DFT results

Compound, Theory, Result
cyclic fragment cyclo[C(CH2CH3)CH2CH2CH2CH2] on the Si-terminated IrSi(011) slab (cell axes b < a < c), rev-vdW-DF2, net Bader charge on the adsorbate -0.58 e; work function change on adsorption (one adsorbate per 1.57 nm²) -0.32 eV; highest harmonic wavenumber of the adsorbate 3008 cm-1
transfer of one hydrogen atom from adsorbed Mo(NH) to the Mo/N-terminated β-Mo2N(001) surface to leave adsorbed MoN, harmonic transition-state theory on RPBE//rev-vdW-DF2, "log10 of the backward rate constant in s⁻¹ (300 °C, per site at unit coverages) 4.8"